Crystal  Symmetry  Case  Method  Remark  Result  experiment
D022 VAl3  -  -0.8% uniaxial strain along [100]  DFT-LDA  -  DOS within ~0.2 eV of EF 0.247 states/eV per atom; avg. Fermi velocity vF 2.018 10⁵ m/s; energy relative to the unstrained structure 0.561 meV atom⁻¹; uniaxial stress (tension positive) -1.580 GPa  -
Hf4RuAl  I422, No. 97  -  DFT (PBEsol)  -  DOS within ~0.2 eV of EF 0.995 states/eV per atom; Hill shear modulus 37.31 GPa; E_Hill 102.5 GPa; elastic stiffness coefficient c11 190.9 GPa; elastic stiffness coefficient c12 128.8 GPa; elastic stiffness coefficient c13 99.94 GPa  -
RhPtAl2  Cmmm, No. 65  -  HSE06 hybrid DFT  -  DOS within ~0.2 eV of EF 0.237 states/eV per atom; avg. Fermi velocity vF 9.448 10⁵ m/s  -
RuO2  P4_2/mnm, No. 136  +1% biaxial strain in the (110) plane  DFT (PBEsol)  -  DOS within ~0.2 eV of EF 0.587 states/eV per atom; direction-averaged ωp 3.553 eV; (ρλ)_avg over directions 12.06 10⁻¹⁶ Ω m²; energy relative to the unstrained structure 4.357 meV atom⁻¹; mean biaxial stress (tension positive) 6.673 GPa  unstrained RuO2 (P42/mnm): plasma energy = 5.22 eV (Drude term of Drude-Lorentz fit, bulk)
VTa3CN3  P3m1  on the lattice of VW3CN3  BLYP  -  DOS within ~0.2 eV of EF 0.384 states/eV per atom  -
Re3Si  Pm-3n  -  TM  -  DOS within ~0.2 eV of EF 0.915 states/eV per atom  -
γ-TiCu  -  +1.5% biaxial strain in the (110) plane  DFT (PBEsol)  -  DOS within ~0.2 eV of EF 0.610 states/eV per atom; avg. Fermi velocity vF 3.882 10⁵ m/s; energy relative to the unstrained structure 5.150 meV atom⁻¹; mean biaxial stress (tension positive) 3.870 GPa  -
Mg2B  P-3m1, No. 164  -  SCAN+rVV10  -  DOS within ~0.2 eV of EF 0.292 states/eV per atom  -
TaSb4  C2/c, No. 15  on the lattice of VSb4  PBEsol+SOC  -  DOS within ~0.2 eV of EF 0.441 states/eV per atom  -
CdPtSn2O6  Cmmm, No. 65  at 1.5 GPa  OFR2  -  DOS within ~0.2 eV of EF 0.072 states/eV per atom  -
MoPt  Amm2  -  r2SCAN+rVV10  -  DOS within ~0.2 eV of EF 0.661 states/eV per atom  -
Ta3Cr  P4/mmm, No. 123  -  PBEsol+SOC  -  DOS within ~0.2 eV of EF 1.328 states/eV per atom  -
VFe3  Pm-3m, No. 221  -0.5% uniaxial strain along [111]  SCAN  doubtful  DOS within ~0.2 eV of EF 0.892 states/eV per atom; avg. Fermi velocity vF 2.372 10⁵ m/s; spin polarization near the Fermi level -93.03 %; maximum local spin moment 2.335 μ_B; energy relative to the unstrained structure -0.664 meV atom⁻¹; uniaxial stress (tension positive) 3.432 GPa  -
MgMoRuIr  F-43m  on the lattice of MgTaRuIr  r2SCAN meta-GGA  -  DOS within ~0.2 eV of EF 0.948 states/eV per atom; avg. Fermi velocity vF 2.199 10⁵ m/s; spin polarization near the Fermi level 68.44 %; maximum local spin moment 0.377 μ_B  -
HfNbO4  I-4m2  at 8 GPa  vdW-DF3-opt2  -  DOS within ~0.2 eV of EF 0.698 states/eV per atom  -
BaFe2PAs  I4mm, No. 107  -  r2SCAN+rVV10  -  DOS within ~0.2 eV of EF 0.552 states/eV per atom  -
TaNbWMo  F-43m, No. 216  -  r2SCAN meta-GGA  -  DOS within ~0.2 eV of EF 0.638 states/eV per atom; avg. Fermi velocity vF 7.391 10⁵ m/s; direction-averaged ωp 8.030 eV; (ρλ)_avg over directions 6.901 10⁻¹⁶ Ω m²  -
SrLaAg2Sb2  P-3m1  -  HSE06 hybrid DFT  -  DOS within ~0.2 eV of EF 0.312 states/eV per atom  -
HfAgNiCu  Pmmm, No. 47  -  DFT (PBEsol)  -  DOS within ~0.2 eV of EF 0.604 states/eV per atom; avg. Fermi velocity vF 4.486 10⁵ m/s; Hill shear modulus 43.28 GPa; E_Hill 118.5 GPa; Poisson's ratio (Voigt–Reuss–Hill average) 0.369; longitudinal acoustic velocity (polycrystalline average) 4.249 km/s  -
TiTa2Cr  P4/mmm  -  DFT (PBEsol)  -  DOS within ~0.2 eV of EF 1.513 states/eV per atom; avg. Fermi velocity vF 3.454 10⁵ m/s; elastic stiffness coefficient c11 291.5 GPa; elastic stiffness coefficient c12 139.2 GPa; elastic stiffness coefficient c13 142.8 GPa; elastic stiffness coefficient c33 239.9 GPa  -
PbMoF6  R-3  -  optB88-vdW  -  DOS within ~0.2 eV of EF 0.968 states/eV per atom; spin polarization near the Fermi level 100 %; maximum local spin moment 1.708 μ_B  -
LaCoIn5  P4/mmm, No. 123  -  DFT-LDA  -  DOS within ~0.2 eV of EF 0.369 states/eV per atom  -
RuIr5  Cmmm, No. 65  +1% biaxial strain in the (001) plane  DFT (PBEsol)  -  DOS within ~0.2 eV of EF 0.876 states/eV per atom; energy relative to the unstrained structure 5.839 meV atom⁻¹; mean biaxial stress (tension positive) 6.553 GPa  -
ordered ScAl0.5Ga0.5  P4/mmm, No. 123  -  r2SCAN meta-GGA  -  DOS within ~0.2 eV of EF 0.392 states/eV per atom; avg. Fermi velocity vF 4.301 10⁵ m/s; direction-averaged ωp 3.756 eV; free-carrier plasma energy in the ab plane 3.737 eV; unscreened plasma frequency along c 3.792 eV; (ρλ)_avg over directions 18.95 10⁻¹⁶ Ω m²  -